## Pm-3m ScPt(111) on P-3m1 CaMg2Sb2(0001)
r2SCAN+rVV10 results
minimum distance across the interface d_min: 2.83 Å
dipole-induced potential shift at the interface: 0.50 eV

## Fm-3m Ag(111) on R3m GeTe(11-20)
r2SCAN+rVV10 results
minimum distance across the interface d_min: 2.58 Å
dipole-induced potential shift at the interface: 0.03 eV

## Fd-3m ScNi2(111) on P4/nmm LaCuOSe(101)
r2SCAN+rVV10 results
minimum distance across the interface d_min: 1.96 Å
dipole-induced potential shift at the interface: 0.53 eV

## P-6m2 NbN(10-10) on I4/mmm Cs2HgO2(001)
r2SCAN+rVV10 results
minimum distance across the interface d_min: 3.27 Å
dipole-induced potential shift at the interface: 2.93 eV

## P-4m2 CdZnTe₂(001) [zincblende (100)]/I-42d zinc tin antimonide (100) stack, lattice match 3
r2SCAN+rVV10 results
closest atomic contact across the interface: 2.56 Å

## Pbcn ditungsten carbide (101)/I-42m Zr₃GeO₈(101) stack
r2SCAN+rVV10 results
minimum distance across the interface d_min: 2.02 Å
dipole-induced potential shift at the interface: 0.99 eV

## P6₃/mmc osmium(0001)/P3₂21 silica(01-11) stack
r2SCAN+rVV10 results
minimum distance across the interface d_min: 2.00 Å
dipole-induced potential shift at the interface: 0.55 eV

## Fm-3m Co₂FeAl(110)/Pm-3m strontium titanate (110) stack
r2SCAN+rVV10 results
minimum distance across the interface d_min: 1.89 Å
dipole-induced potential shift at the interface: 0.84 eV